When the reaction CH3CH(CH3)OH* → CH3C(CH3)OH* + H* on Ru(0001) precovered with 2.5 acac per nm² (1.59 nm² cell, acac: acetylacetonate) is calculated with RPBE//rev-vdW-DF2 (remark: the barrier may be too high, as the path starts above the reactants' lowest state; the reactant is unbound in this method, so this means little), the activation barrier relative to the adsorbed reactant is 1.23 eV.
We ran r²SCAN+rVV10//rev-vdW-DF2 on the reaction Ir(C2H4)(Cp)* → Ir(Cp)* + C2H4* on Ir(100) (remark: the same calculation in rev-vdW-DF2 missed its lab check; an adsorbate's ring lies on the surface, and has nearly left its metal; close to its periodic image, so may depend on the cell's size) and found that its activation barrier relative to the adsorbed reactant is 0.97 eV.
We ran optB88-vdW//rev-vdW-DF2 on the reaction Al(Me-amd)I* → AlI* + Me-amd* on Al-terminated NiAl(100) (Me-amd: N,N'-dimethylacetamidinate) (remark: the same calculation in rev-vdW-DF2 missed its lab check) and found that its activation barrier relative to the adsorbed reactant is 0.68 eV.
We ran optB88-vdW//rev-vdW-DF2 on CH2C(O)CHCC(ads) → CHC(O)CHCC(ads) + H(ads) on the Rh(100) surface (remark: the same calculation in rev-vdW-DF2 missed its lab check) and found that its activation barrier relative to the adsorbed reactant is 0.99 eV.
When the reaction Al(C2H5)3* → Al(C2H5)2* + C2H5* on Al-terminated RuAl(100) precovered with 1.9 chd per nm² (1.61 nm² cell, chd: 1,3-cyclohexadiene) is calculated with r²SCAN+rVV10//rev-vdW-DF2 (remark: the same calculation in rev-vdW-DF2 missed its lab check on clean surfaces' barriers; the barrier may be too high, as the path starts above the reactants' lowest state), the activation barrier relative to the adsorbed reactant is 1.37 eV and the saddle-point energy with respect to the gaseous reactant is -0.57 eV.
We ran r²SCAN+rVV10//rev-vdW-DF2 on HCOOH(ads) → CHOH(ads) + O(ads) on Mo(110) at a N(CH3)2 precoverage of 2.7 nm⁻² (in-plane cell area 1.12 nm²) (remark: the same calculation in rev-vdW-DF2 missed its lab check on clean surfaces' barriers; the barrier may be too high, as the path starts above the reactants' lowest state) and found that its activation barrier relative to the adsorbed reactant is 0.42 eV, its activation barrier for the back reaction starting from separately adsorbed products is 1.82 eV and its change in transition-state energy from the clean surface, with both energies relative to the gas is 0.14 eV.